Simulation summary

Crystal; Case; Theory; Energy relative to the unstrained structure [meV atom⁻¹]; Uniaxial stress (tension positive) [GPa]
AuCd-type MoPt; +0.5% [100] uniaxial strain; MEAM (force field); 0.403; 1.742